Computed values

With r²SCAN+rVV10, we obtain for EuCl$_{3}$ [P2$_{1}$/m, No. 11] an incompressibility of 38 GPa.

With r²SCAN+rVV10, we obtain for La$_{4}$PS$_{3}$ [Pm$\bar{3}$m, No. 221] a plasma frequency of 4.84 eV, a square root of the mean-square Fermi velocity of 7.28 ×10⁵ m/s and a ρ$_{0}$ × λ of 15.5 ×10⁻¹⁶ Ω m².

With r²SCAN+U, we obtain for La4CoO8 [C2/c] an elastic stiffness constant C$_{11}$ of 207 GPa, an elastic stiffness constant C$_{12}$ of 38.0 GPa, an elastic stiffness constant C$_{13}$ of 82.1 GPa, an elastic stiffness constant C$_{22}$ of 208 GPa, an elastic stiffness constant C$_{23}$ of 82.4 GPa and an elastic stiffness constant C$_{33}$ of 216 GPa.

Calculations on AlZn$_{3}$Sc$_{2}$ [Fmmm, No. 69] with r²SCAN yield a Sc 3d PDOS at E$_{F}$ (states/eV/Sc atom) of 1.06, a Zn 3d PDOS at E$_{F}$ (states/eV/Zn atom) of 0.016 and an Al 3p PDOS at E$_{F}$ (states/eV/Al atom) of 0.34.

Calculations on In$_{7}$Pd$_{5}$Ca [Imm2, No. 44] with r²SCAN yield a real part of the dielectric function at 633 nm of -9.7 and an ε$_{2}$ at 633 nm of 15.

With r²SCAN, we obtain for PdLiF$_{3}$ [Immm, No. 71] a m$_{e}$* along b of 1.2 m_e, an electron effective mass along the c axis of 1.6 m_e and an electron mass parallel to the a-axis of 9.9 m_e.

With r²SCAN+U, we obtain for Ca2MnScO6 [P21/c] an E$_{form}$ of -2.86 eV per atom.

Calculations on Ta7Ru6B8 [P6/m] with r²SCAN yield a real part of the dielectric function at 633 nm of 13 and an ε$_{2}$ at 633 nm of 30.